Calculated properties

With r2SCAN+rVV10, we obtain for the reaction HfCl4 → HfCl3* + Cl* at a full inhibitor layer of thiophene (bound by thiophene → C4H3S* + ½ H2; 4.7 per nm²), less one molecule per cell, on Cu (111), bare (1.48 nm² cell) (remark: an unconfirmed saddle; the inhibitors move aside, over an unknown barrier) a transition-state Bader charge of the reacting Cu atom of 0.12 e, a transition-state Bader charge of the reacting Hf atom of 2.34 e and a transition-state Bader charge of the reacting Cl atom of -0.61 e.
Calculations on bis(ethylcyclopentadienyl)ruthenium adsorbed on a full inhibitor layer of benzaldehyde (bound by benzaldehyde → benzaldehyde*; 2.2 per nm²) on bare TiN(100) (1.78 nm² cell, gas at 10 Pa) with transition-state theory on rev-vdW-DF2//r2SCAN+rVV10 (remark: not checked against measurements; with estimated vibrations) yield a common logarithm of the fraction of sites occupied by the intact molecule at equilibrium at 250 °C, disregarding reactions of -7.7.